- In₄Al₄N₂As₃P₃ [Cm, monoclinic]: r2SCAN average volume per atom 20.9 Å3/atom
- Ta₃Nb₂Au intermetallic [Cmmm, orthorhombic]: SevenNet-l3i5 (machine-learned potential) polycrystalline shear modulus in the Voigt-Reuss-Hill approximation 24.08 GPa, E_Hill 69.27 GPa, maximum zone-centre phonon frequency ω_max of the modelled cell 168.0 1/cm, ΔH_mix relative to Nb₅Au (Cmmm) and Ta₅Au (Cmmm) -0.833 meV/atom, polycrystalline Poisson's ratio ν (Hill average) 0.439, longitudinal wave speed cL in a polycrystal 3.960 km/s
- lanthanum gold gallium silicide La₂Au₄GaSi₃ [P4̄m2, tetragonal], Ge atom occupying a Si lattice site (4-fold site), substitution level 1/12: WC DOS within ~0.4 eV of EF 0.366 states/eV per atom
- antimony(III) telluride [P3̄m1, trigonal], 2D sheet, layer count 2: r2SCAN+D4 conduction band minimum below the vacuum level 4.21 eV
- Ta2Ti3C5 [Immm], (010) surface, 8.7 Å film: r2SCAN+rVV10 E_vac − EF 3.91 eV
- platinum palladium selenide Pt₃PdSe₈ [R3̄m, rhombohedral], 2D sheet, 1 monolayer: TM conduction band minimum below the vacuum level 4.73 eV
- InAl₄P₄As [Imm2, orthorhombic]: MACE-MPA-0 (machine-learned potential) average volume per atom 22.2 Å3/atom
- ZrPt₆Ag intermetallic [P4/mmm, tetragonal], neutral Pt vacancy (next to 2 Ag, 8 Pt and 2 Zr), cell size N_atoms = 32: BEEF-vdW DOS within ~0.4 eV of EF 0.799 states/eV per atom
- scandium indium gallium nitride ScIn₂GaN₄ [Cm, monoclinic], Zr atom occupying a Sc lattice site, substitution level 1/4: SevenNet-l3i5+D3(BJ) (machine-learned potential) ΔE_sub 0.79 eV
- clinopyroxene NaFeGe₂O₆, neutral O vacancy (2-fold site), cell size N_atoms = 40: PBEsol (remark: not the ground state) total spin moment ms of the cell 20 μ_B, highest spin moment of any atom 3.869 μ_B
- TaNbAsP [P1, triclinic], Sn atom occupying a P lattice site (next to 2 Nb and 4 Ta), substitution level 1/12: PET-MAD-S 1.6 (machine-learned potential) ΔE_sub 2.97 eV
- Hf₅Rh₄Cu intermetallic [P4/mmm, tetragonal], neutral Cu vacancy, cell size N_atoms = 40: r2SCAN average nearest-neighbor outward relaxation at the defect site -0.037 Å, maximum host-atom displacement 0.082 Å